Benchmark for MgC2 (I4/mmm)

Lattice constant c: calculated: r2SCAN meta-GGA 5.626 Å; DFT (PBE) 5.628 Å; DFT (PBEsol) 5.624 Å | experiment: 5.03 Å (CaC2 type)